First-principles data

crystal & space group & system & theory & remark & initial-state Hf 4f binding-energy shift from the perfect crystal (one atom 1.6 Å from the defect's centre) [eV] & initial-state Hf 4f binding-energy shift from the perfect crystal (one atom 2.7 Å from the defect's centre) [eV] & initial-state Hf 4f binding-energy shift from the perfect crystal (one atom 2.8 Å from the defect's centre) [eV] & initial-state Hf 4f binding-energy shift from the perfect crystal (one atom 3.0 Å from the defect's centre) [eV] & initial-state Hf 4f binding-energy shift from the perfect crystal (one atom 3.5 Å from the defect's centre) [eV] & initial-state Hf 4f binding-energy shift from the perfect crystal (one atom 3.6 Å from the defect's centre) [eV] \\
\hline
monoclinic HfO$_{2}$ & No. 14 & (F$_{\mathrm{O}}$–V$_{\mathrm{O}}$) defect complex, charge state +1, at two O sites coordinated by 4 Hf at 2.14–2.25 Å and 3 Hf at 2.04–2.14 Å, respectively & DFT (r2SCAN) & such values missed their lab check, which had only other elements; the frozen core may make Hf's shifts 10 to 20% too large & 0.28 & 0.10 & 0.50 & -0.12 & -0.15 & 0.41 \\